First-principles data

[r2SCAN+SOC] LiPo2Y (space group No. 166): calculated E_gap = 0.30 eV
[HSE06] AgCl3Na2 (space group No. 71), (010) slab, 11.1 Å thick film: calculated E_gap = 4.31 eV
[PBEsol] Ca3Ga2Pt4 (space group No. 12), (010) slab, 6.4 Å thick film: calculated E_gap = 0.00 eV
[PBEsol] MgO2Zn (space group No. 33), (100) slab, 5.7 Å thick film: calculated E_gap = 2.22 eV [measured: Mg0.5Zn0.5O (alloy): band gap 4.5 eV (film, metastable solid solution)]
[HSE06] Ni4Sc5Zn (space group No. 123): calculated E_gap = 0.00 eV
[HSE06] NiCu8Ga6 (space group R-3), (0001) surface, 9.9 Å film: calculated E_gap = 0.00 eV
[LDA] AsCuSe2 (space group No. 62), sheet, thickness 1 layer (remark: doubtful: the gap is so narrow that the bands may be crossed or inverted): calculated E_gap = 0.04 eV
[HSE12s] ytterbium(II) bromide (space group No. 60): calculated E_gap = 4.05 eV
[HISS] HfZrAg (space group I4mm): calculated E_gap = 0.00 eV
[LDA] GeSSe9Sn4 (space group No. 8): calculated E_gap = 0.27 eV
[vdW-DF2] Al8Nb3 (space group No. 12), (100) slab, 4.6 Å thick film: calculated E_gap = 0.00 eV
[PBEsol] GeSc6Te5 (space group No. 12): calculated E_gap = 0.00 eV
[SCAN] Pb3SnS2Se2 (space group C2/m): calculated E_gap = 0.32 eV
[WC] As2BaNbRh (space group No. 119), (100) slab, 12.2 Å thick film: calculated E_gap = 0.00 eV
[r2SCAN] AsMo3P2 (space group No. 155): calculated E_gap = 0.00 eV
[r2SCAN+D3(BJ)-ATM+SOC] Ir5Ti6W (space group No. 65), (010) slab, 12.9 Å thick film: calculated E_gap = 0.00 eV